First-principles data

At the RPBE//rev-vdW-DF2 level, the reaction 2 [IrCl3]2(g) + 18 SiH2I2(g) → Ir4Si5(s) + 9 SiI4(g) + 4 SiHCl3(g) + 16 H2(g) (remark: this method missed its lab check, putting depositions too far uphill) shows an electronic energy of reaction of -20.54 eV, a reaction free energy at 200 °C with each gas at 1 bar of -23.79 eV, a reaction free energy at 300 °C with each gas at 1 bar of -24.37 eV and a reaction free energy at 400 °C with each gas at 1 bar of -24.97 eV. At the optB88-vdW//rev-vdW-DF2 level, the reaction Ni(tmeda)Cl2(g) + 5/2 SiH3N(CH3)2(g) → NiSi2(s) + tmeda(g) + 1/2 SiCl4(g) + 5/2 CH3NCH2(g) + 5 H2(g) (tmeda: tetramethylethylenediamine) (remark: this method missed its lab check, putting depositions too far uphill) shows an electronic energy of reaction of 1.77 eV, a reaction free energy at 200 °C with each gas at 1 bar of -2.25 eV, a reaction free energy at 300 °C with each gas at 1 bar of -2.94 eV and a reaction free energy at 400 °C with each gas at 1 bar of -3.64 eV.